Computed values

At the PBEsol level, a (100)-oriented surface of yttrium gold selenide (Y₅AuSe₄) in I4/m, #87 (18.1 Å thick layer) shows an E_vac − EF of 2.91 eV.
At the r²SCAN level, a (110)-oriented surface of intermetallic NbFe₂In in Fm-3m, #225 (6.4 Å thick layer) shows a mean density of states in a window of roughly ±0.2 eV centred on EF of 0.945 states/eV per atom, a spin polarisation near the Fermi level of -21.83 % and a maximum site-projected spin moment of 2.937 Bohr magnetons.
According to PBEsol, intermetallic Ti₂Ni in Cmcm, #63 has a mean density of states in a window of roughly ±0.4 eV centred on EF of 1.078 states/eV per atom.
At the DD-RSH-CAM level, yttrium scandium indium nitride (YScIn₂N₄) in P4mm, #99 shows a computed largest gap near EF of 1.798 eV and a computed highest occupied to lowest unoccupied eigenvalue gap of 1.798 eV.
According to PET-MAD-S 1.6 (machine-learned potential), yttrium palladium silicide (YPd₂Si) in P6₃/mmc, #194 has a formation energy per atom of -0.95 eV per atom.
At the optB88-vdW level, a (110)-oriented surface of tin cobalt germanide (SnCoGe) in F-43m, #216 (18.7 Å thick layer) shows a computed energy band gap of 0.00 eV.
At the HSE06 level, a two-dimensional crystal of ZrHf₂S₂Se₄ shows an electron affinity (EA) of 4.87 eV.
According to HSE06, Si substituting for Sb (site 7 of 8) in In3AlSb4 in Cm (1 in 16) has a computed highest occupied to lowest unoccupied eigenvalue gap of 0.000 eV.
At the r²SCAN level, Pt3Pd13 in Amm2 shows an a-axis lattice constant of 7.811 Å, a b-axis lattice constant of 7.825 Å and a cell parameter along the c axis of 7.831 Å.
According to r²SCAN, a Sc atom occupying a Ti lattice site (Sc_Ti) in intermetallic TiW₆ in R-3m, #166 (1-in-4 replacement) has an a-axis lattice constant of 4.479 Å, a cell parameter along the c axis of 19.27 Å, a mean distance between the dopant and its 8 nearest neighbours of 2.789 Å and a relative variation of the volume per atom of 0.767 %.
At the r²SCAN level, ZrCrTa2C4 in C2/m shows an a-axis lattice constant of 10.51 Å, a b-axis lattice constant of 3.171 Å, a cell parameter along the c axis of 5.477 Å, a theoretical density of 10.22 g/cm3, an average distance from each atom to its closest neighbor of 2.180 Å and a mean bond length at the Cr site for 6-fold coordination of 2.229 Å.
According to PBEsol, a neutral vacancy on the Ag sublattice (V_Ag) in intermetallic Mg₉AgIn₂ in P4/mmm, #123 (48-atom host supercell, chemical potentials taken from the elemental phases) has an E_form of 1.23 eV.
At the HSE06 level, a (110) film of Cs2RbScF6 (about 13 Å thick (on the ordered crystal's own axes), with Cl for the outermost F) shows a computed energy band gap of 4.65 eV.
According to PBEsol, neutral antisite B on the Ni sublattice (B_Ni) in chromium nickel boride (Cr₂NiB₂) in P4/mbm, #127 (40-atom host supercell, chemical potentials taken from the elemental phases) has an E_form of 0.95 eV.
At the LDA level, magnesium gold indium germanide (Mg₃Au₂In₂Ge₂) in Cm, #8 shows a mean density of states in a window of roughly ±0.4 eV centred on EF of 0.310 states/eV per atom.
According to vdW-DF-cx, a N atom occupying an O lattice site (N_O) (next to 1 Co, 1 Cu and 2 Ni) in copper cobalt nickel oxide (CuCoNiO₄) in Imma, #74 (1-in-16 replacement) has a M_tot per cell of 0.974 Bohr magnetons and a maximum site-projected spin moment of 0.209 Bohr magnetons.
According to PBEsol, a Mn atom occupying a Fe lattice site (Mn_Fe) (next to 8 Fe and 4 Ge) in Fe₆GeSi in P4/mmm, #123 (1-in-24 replacement) has an a-axis lattice constant of 3.559 Å, a cell parameter along the c axis of 7.105 Å, a mean distance between the dopant and its 12 nearest neighbours of 2.538 Å and a relative variation of the volume per atom of 0.088 %.
According to BLYP, Ba3RuSb2O6 in P-3m1 has a mean density of states in a window of roughly ±0.4 eV centred on EF of 0.365 states/eV per atom.
At the HSE06 level, magnesium zinc oxide (Mg₂ZnO₃) in Cmc2₁, #36 shows a computed energy band gap of 4.27 eV.
According to HISS, a (10-10)-oriented surface of scandium zinc nitride (Sc₃ZnN) in R-3c, #167 (5.3 Å thick layer) has an E_vac − EF of 3.28 eV.
According to MVS, the (111) surface of YbTl3 in Pm-3m (5.4 Å film) (remark: doubtful) has a mean density of states in a window of roughly ±0.2 eV centred on EF of 0.375 states/eV per atom.
According to PBEsol, Ag₄TeSe₃S₂ in Cm, #8 (remark: doubtful: the cell and its end members may not have kept one structure) has an enthalpy of mixing ΔH_mix from the I4/m end members Ag₄TeSe₅ and Ag₄TeS₅ of 1.992 meV/atom.
According to PBEsol, neutral antisite Mg on the Al sublattice (Mg_Al) in intermetallic Mg₆ZnAl in C2/m, #12 (32-site supercell) has a mean density of states in a window of roughly ±0.4 eV centred on EF of 0.395 states/eV per atom.
At the HSE12 level, a slab cut parallel to the (010) plane of intermetallic Ti₅In (approximately 12 Å thick) shows a mean density of states in a window of roughly ±0.2 eV centred on EF of 0.778 states/eV per atom.